First-principles data

crystal; space group; system; functional; result
Hf3SnC4; Pm, no. 6; same cell size and shape as Ge3SnC4; LAK; density of states within about 0.2 eV of the Fermi level 0.472 states/eV per atom
Pd2Si; P63/mmc; at 20 GPa; TPSS; density of states within about 0.2 eV of the Fermi level 0.396 states/eV per atom
Mn5Pb2Al; I4/mmm, no. 139; -; DFT-PBEsol; "density of states within about 0.2 eV of the Fermi level 0.933 states/eV per atom; spin polarisation near the Fermi level -26.05 %; elastic constant C11 168.2 GPa; elastic constant C12 53.02 GPa; elastic constant C13 67.19 GPa; elastic constant C33 56.52 GPa"
BaZn2Bi2; I4/mmm, no. 139; under uniaxial strain of +1% in the [110] direction; DFT-PBEsol; density of states within about 0.2 eV of the Fermi level 0.256 states/eV per atom